{"compound": "W2Re2CN", "space_group": "P-6m2", "system": "gap: HSE06, wavelength: 365, period: 100, width: 30, height: 150", "method": "PBEsol, with independent particles", "film's refractive index n at 365 nm": 4.08, "film's extinction coefficient k at 365 nm": 2.65}
{"compound": "Sr8Zr2Ta19Fe14Co2Ir5Ge5Sb16S8", "space_group": "Imm2, no. 44", "system": "gap: HSE06, wavelength: 365, period: 100, width: 30, height: 150", "method": "r²SCAN with the gap of HSE06, with independent particles", "film's refractive index n at 365 nm": 3.51, "film's extinction coefficient k at 365 nm": 2.63}
{"compound": "ScIr3H", "space_group": "Pm-3m", "system": "gap: HSE06, wavelength: 365, period: 100, width: 30, height: 150", "method": "r²SCAN, with independent particles", "film's refractive index n at 365 nm": 3.97, "film's extinction coefficient k at 365 nm": 3.48}
{"compound": "WRe3Co", "space_group": "Amm2, no. 38", "system": "gap: HSE06, wavelength: 365, period: 100, width: 30, height: 150", "method": "r²SCAN, with independent particles", "film's refractive index n at 365 nm": 3.34, "film's extinction coefficient k at 365 nm": 3.44}
{"compound": "ScTaIr2Sb2", "space_group": "I-42d, no. 122", "system": "gap: G0W0, wavelength: 365, period: 100, width: 30, height: 150", "method": "r²SCAN with the gap of G0W0@r²SCAN, with independent particles", "film's refractive index n at 365 nm": 4.19, "film's extinction coefficient k at 365 nm": 2.96}
{"compound": "TaMoN", "space_group": "P4/nmm, no. 129", "system": "gap: HSE06, wavelength: 365, period: 100, width: 30, height: 150", "method": "PBEsol, with independent particles", "film's refractive index n at 365 nm": 3.87, "film's extinction coefficient k at 365 nm": 3.04}
{"compound": "Mo2CuAl5", "space_group": "P-4m2, no. 115", "system": "gap: HSE06, wavelength: 365, period: 100, width: 30, height: 150", "method": "r²SCAN, with independent particles", "film's refractive index n at 365 nm": 3.82, "film's extinction coefficient k at 365 nm": 2.70}
{"compound": "IrTe3", "space_group": "P21/c, no. 14", "system": "gap: own, wavelength: 365, period: 100, width: 30, height: 150", "method": "r²SCAN+rVV10, with independent particles", "film's refractive index n at 365 nm": 3.36, "film's extinction coefficient k at 365 nm": 2.85}
{"compound": "Bi2O2Te", "space_group": "I4/mmm, no. 139", "system": "gap: own, wavelength: 365, period: 100, width: 30, height: 150", "method": "r²SCAN, with independent particles", "film's refractive index n at 365 nm": 3.51, "film's extinction coefficient k at 365 nm": 2.34}
{"compound": "MgV2Pt3Ge3", "space_group": "Imm2, no. 44", "system": "gap: HSE06, wavelength: 365, period: 100, width: 30, height: 150", "method": "r²SCAN with the gap of HSE06, with independent particles", "film's refractive index n at 365 nm": 3.69, "film's extinction coefficient k at 365 nm": 3.02}
{"compound": "W4Re3CN2", "space_group": "P-6m2", "system": "gap: HSE06, wavelength: 365, period: 100, width: 27, height: 150", "method": "r²SCAN, with independent particles", "film's refractive index n at 365 nm": 4.00, "film's extinction coefficient k at 365 nm": 2.53}
{"compound": "ordered Ga0.5Al0.5Sb", "space_group": "P-4m2, no. 115", "system": "gap: own, wavelength: 365, period: 100, width: 30, height: 150", "method": "r²SCAN with the gap of VASP's r²SCAN, with independent particles", "film's refractive index n at 365 nm": 4.49, "film's extinction coefficient k at 365 nm": 2.14}
{"compound": "ordered Sb2Te0.5Se2.5", "space_group": "P21, no. 4", "system": "gap: G0W0, wavelength: 365, period: 100, width: 30, height: 150", "method": "r²SCAN+rVV10 with the gap of G0W0@r²SCAN, with independent particles", "film's refractive index n at 365 nm": 4.01, "film's extinction coefficient k at 365 nm": 2.37}
{"compound": "Ta2W3Si10", "space_group": "I4/mmm, no. 139", "system": "gap: HSE06, wavelength: 365, period: 100, width: 26, height: 150", "method": "r²SCAN, with independent particles", "film's refractive index n at 365 nm": 4.08, "film's extinction coefficient k at 365 nm": 2.43}
{"compound": "Ru3OsGa4Al4", "space_group": "C2, no. 5", "system": "gap: G0W0, wavelength: 365, period: 100, width: 30, height: 150", "method": "r²SCAN with the gap of G0W0@r²SCAN, with independent particles", "film's refractive index n at 365 nm": 3.58, "film's extinction coefficient k at 365 nm": 2.26}
{"compound": "Sc2Hf3BP3", "space_group": "P63/mcm, no. 193", "system": "gap: HSE06, wavelength: 365, period: 100, width: 30, height: 150", "method": "PBEsol, with independent particles", "film's refractive index n at 365 nm": 2.79, "film's extinction coefficient k at 365 nm": 2.23}
{"compound": "RuTeSe", "space_group": "P213, no. 198", "system": "gap: own, wavelength: 365, period: 100, width: 30, height: 150", "method": "r²SCAN+rVV10, with independent particles", "film's refractive index n at 365 nm": 4.02, "film's extinction coefficient k at 365 nm": 2.70}
{"compound": "LiIn3AlGeSb3", "space_group": "Cm", "system": "gap: G0W0, wavelength: 365, period: 100, width: 30, height: 150", "method": "r²SCAN with the gap of G0W0@r²SCAN, with independent particles", "film's refractive index n at 365 nm": 4.08, "film's extinction coefficient k at 365 nm": 2.50}
{"compound": "Ga2BiSb2", "space_group": "P3m1, no. 156", "system": "gap: HSE06, wavelength: 365, period: 100, width: 30, height: 150", "method": "r²SCAN, with independent particles", "film's refractive index n at 365 nm": 3.34, "film's extinction coefficient k at 365 nm": 2.81}
{"compound": "orthorhombic PdSe2", "space_group": "Pbca", "system": "gap: HSE06, wavelength: 365, period: 100, width: 30, height: 150", "method": "r²SCAN, with independent particles", "film's refractive index n at 365 nm": 2.61, "film's extinction coefficient k at 365 nm": 2.11}
{"compound": "La6Al6Sn36Sb11", "space_group": "P-3m1, no. 164", "system": "gap: HSE06, wavelength: 365, period: 100, width: 30, height: 150", "method": "r²SCAN, with independent particles", "film's refractive index n at 365 nm": 3.58, "film's extinction coefficient k at 365 nm": 2.97}
{"compound": "MgHf2RhPt2Sb3", "space_group": "P3m1, no. 156", "system": "gap: own, wavelength: 365, period: 100, width: 30, height: 150", "method": "r²SCAN, with independent particles", "film's refractive index n at 365 nm": 3.64, "film's extinction coefficient k at 365 nm": 2.41}
{"compound": "ScIr2Al", "space_group": "Fm-3m, no. 225", "system": "gap: HSE06, wavelength: 365, period: 100, width: 30, height: 150", "method": "PBEsol, with independent particles", "film's refractive index n at 365 nm": 3.21, "film's extinction coefficient k at 365 nm": 1.96}
{"compound": "Al2BiSb2", "space_group": "P3m1", "system": "gap: HSE06, wavelength: 365, period: 100, width: 30, height: 150", "method": "r²SCAN, with independent particles", "film's refractive index n at 365 nm": 4.10, "film's extinction coefficient k at 365 nm": 2.36}